Within GGA-PBEsol, Sn2ZrGeSi4O16 (Fmmm) is found to have an enthalpy of formation of -2.3 eV per atom. Within HSE06@PBE, the (110) surface of SiSn (F-43m) (8.5 Å film, hydrogen-capped) is found to have an E_vac − E_CBM of 3.1 eV.